Task: estimate the DFT-LDA result for HfO2:Al (Pca2₁, Al on 6.25% of cation sites, 1.56% of O sites vacant for charge balance), dopants filling adjacent (010) cation planes in turn (stress-free, Hf30Al2O63 cell, single domain, axis 1 the long one and 3 along the polarization as counted from fluorite) (remark: not checked against measurements).
Answer: elastic tensor component C44 85 GPa, elastic tensor component C55 80 GPa and elastic tensor component C66 121 GPa